Task: estimate the r²SCAN result for Co2SrSi2 in Cmcm.
Answer: g(E_F) 0.087 per eV per atom

Q: What does r²SCAN+rVV10 give for C5H8NO4Tl in P21?
A: The hole effective mass along [010] is 1.9 m₀ and the hole effective mass along the a axis is 4.4 m₀.